Simulation summary

Calculations on Li3Al2GaO6 (#8) with hybrid DFT (HSE06) (remark: doubtful: it includes the strain energy of another functional's geometry) yield an enthalpy of mixing ΔH_mix from the R3m end members LiAlO2 and LiGaO2 of -2.889 meV per atom.